Computed values

According to r²SCAN-D4//ωB97X-D3(BJ), the gas-phase dissociative ionization e⁻ + BF3(SMe2) → BF2(SMe2) + F⁺ + 2 e⁻ (remark: not checked against measurements) has a 0 K thermochemical threshold energy of 24.52 eV.
According to ωB97M-V//ωB97X-D3(BJ), dissociative electron attachment to gas-phase ZrO(OH) yielding Zr(OH)⁻ + O (remark: not checked against measurements) has a 0 K thermochemical threshold energy of 7.08 eV.